{"formula": "Sr2CaMgZn2N4", "sg": "Amm2", "xc": "PET-OMAD-S (machine-learned potential)", "volume [Å³ per atom]": 17}
{"formula": "W₂RuTiN₄", "sg": "Pmm2", "case": "cell parameters taken from TiNbW₂N₄", "xc": "r2SCAN", "nearest-neighbor distance averaged over all atoms [angstrom]": 2.129, "average distance from the Ru site to its 6 nearest neighbors [angstrom]": 2.277}
{"formula": "CuLaSi", "sg": "P6₃/mmc", "case": "under uniaxial strain of -3% in the [11-20] direction", "xc": "PET-OMat-S (machine-learned potential)", "energy relative to the unstrained structure [meV per atom]": 6.566, "tension-positive uniaxial stress [GPa]": -2.978}
{"formula": "Y2AlN3", "sg": "Immm", "case": "+1.6% biaxial strain in the (010) plane", "xc": "LDA", "energy relative to the unstrained structure [meV per atom]": 8.035, "mean in-plane stress σ_∥ (positive = tensile) [GPa]": 6.111}
{"formula": "Zr2TiNbGe2", "sg": "P-4m2", "xc": "HSE06", "remark": "doubtful: it includes the strain energy of another functional's geometry", "enthalpy of formation [eV per atom]": -0.8}
{"formula": "Bi₃Cs₃Te₂SSe₃", "sg": "Cm", "xc": "PBEsol", "volume [Å³ per atom]": 35}
{"formula": "CdBe₂S₂Se", "sg": "Cmc2₁", "xc": "SCAN0", "calculated band gap [eV]": 4.6}
{"formula": "Zn₃SiGe₂P₆", "sg": "C2", "xc": "PBEsol", "direction-averaged hole mass m_h (harmonic mean) [m_0]": 0.193, "isotropic shear modulus μ (Hill approximation) [GPa]": 51.62, "Hill-averaged Young's modulus [GPa]": 129.2, "maximum zone-centre phonon frequency ω_max of the modelled cell [1/cm]": 467.7, "mixing energy relative to ZnGeP₂ and ZnSiP₂ in the P-4m2 structure [meV per atom]": -0.470, "Poisson's ratio ν_H in the Hill approximation": 0.252}
{"formula": "TiAgCo4", "sg": "F-43m", "xc": "r2SCAN", "remark": "doubtful", "mass per unit volume [g/cm3]": 8.515, "nearest-neighbor distance averaged over all atoms [angstrom]": 2.509, "a [angstrom]": 6.734, "average distance from the Ag site to its 16 nearest neighbors [angstrom]": 2.824}
{"formula": "In₂ScYN₄", "sg": "R-3m", "xc": "PET-OMat-S+D3(BJ) (machine-learned potential)", "volume [Å³ per atom]": 13}
{"formula": "Na₂H₂Cl₃F", "sg": "Pm", "xc": "PBEsol", "average electronic part of the relative permittivity": 2.358, "directionally averaged long-wavelength refractive index": 1.536}
{"formula": "InLu₂F₇", "sg": "Cmmm", "xc": "r2SCAN", "average electronic part of the relative permittivity": 2.593, "directionally averaged long-wavelength refractive index": 1.610}